compound & space group & functional & result \\
\hline
Cu12GaAl3 & P4/mmm & r2SCAN meta-GGA & 11 component of the elastic stiffness tensor in Voigt notation 175 GPa; 12 component of the elastic stiffness tensor in Voigt notation 135 GPa; 13 component of the elastic stiffness tensor in Voigt notation 142 GPa; 33 component of the elastic stiffness tensor in Voigt notation 171 GPa; 44 component of the elastic stiffness tensor in Voigt notation 96.3 GPa; 66 component of the elastic stiffness tensor in Voigt notation 93.7 GPa \\
KCu2InCl6 & R-3 & r2SCAN+rVV10 & heat of formation -1.27 eV/atom \\
triclinic C$_{18}$H$_{13}$BrS & P$\bar{1}$ & r2SCAN+rVV10 shifted to the HSE06 gap & n (λ = 589 nm, E at 4° to a) 1.81; refractive index at 40° from [001] at a wavelength of 589 nm 2.00; refractive index n at 48° from [010] (λ = 589 nm) 2.16 \\
Zr3Pt12Ga & P4/mmm & r2SCAN meta-GGA & lightness (L*) 80; CIELAB a* 3; CIELAB b* -2; C* 4 \\
rhombohedral RbLiHg$_2$Cl$_6$ & R$\bar{3}$ & r2SCAN+rVV10 & theoretical lowest direct energy gap with spin–orbit effects 3.01 eV \\
Y5Ir4Ge10 & P4/mbm & r2SCAN meta-GGA & minimum iridium–germanium bond distance d$_{min}$ 2.45 Å; Ge–Ge nearest-neighbor distance 2.47 Å; minimum yttrium–germanium bond distance d$_{min}$ 2.91 Å \\
monoclinic Ba$_2$Sc$_2$O$_5$ & C2/c & r2SCAN meta-GGA & barium electric field gradient (V$_{zz}$) -13.4 ×10²¹ V/m²; asymmetry parameter η of the Ba EFG tensor 0.87; size of the Ba NMR quadrupolar coupling C$_Q$ 76.7 MHz; highest nuclear quadrupole resonance frequency of barium 42.9 MHz; scandium electric field gradient (V$_{zz}$) -6.05 ×10²¹ V/m²; asymmetry parameter η of the Sc EFG tensor 0.28 \\
tetragonal Ti$_4$Mn & I4/m & r2SCAN meta-GGA & R(450 nm) 58 %; R(550 nm) 54 %; R(633 nm) 54 %; R(650 nm) 53 % \\
orthorhombic Ca$_2$PtH$_4$ & Pmmn & r2SCAN meta-GGA & energy offset between the first and second valence bands 0.00 eV \\
rhombohedral Li$_2$PdPtH$_6$ & R$\bar{3}$ & r2SCAN meta-GGA & volume-normalized absorption cross section of a small nanosphere in water (400–700 nm) 22 μm²/μm³; volume-normalized absorption cross section of a small nanosphere in water (700–1350 nm) 7.9 μm²/μm³ \\
orthorhombic Zr$_2$Co$_3$Pt$_3$ & Pmmm & r2SCAN meta-GGA & absolute value of the spin moment μ$_S$ at the Zr site (SOC included) 0.24 Bohr magnetons; total spin moment (SOC included) 2.76 μB per formula unit \\
tetragonal BaCe$_2$ZnS$_5$ & I4/mcm & r2SCAN meta-GGA & pressure derivative of the band gap -54.5 meV/GPa; theoretical band gap volume deformation potential 3.39 eV; theoretical volume deformation potential of the minimum direct band gap 3.39 eV; slope of ln(magnetic moment) vs. ln(volume) 0.11; bulk modulus under hydrostatic loading 62.2 GPa \\